TiSi$_{2}$ (Fm$\bar{3}$m) was studied in PBE (remark: doubtful: it includes the strain energy of another functional's geometry), where its energy relative to the Fddd structure equals 699.9 meV/atom.